substitutional Cl on Ti sites at the (011) twin boundary of C54-TiSi2, substituting on the most open Ti site, one solute atom per 1.13 nm², with a the shortest axis and c the longest; r²SCAN (remark: not checked against measurements; the solute relaxes over 1 Å off that site); segregation energy relative to a substitutional site in bulk TiSi2 (negative = favorable segregation): -1.19 eV